First-principles data

HSE06 run on InSn2Sb in I-42d, (110) surface, 9.3 Å film (remark: doubtful: the k-mesh, or the interpolation on it, may be too coarse) finished: WF = 4.07 eV
GGA-PBEsol run on WSi2C3 in Imm2, No. 44, (100) surface plane, t_film = 9.1 Å finished: WF = 4.82 eV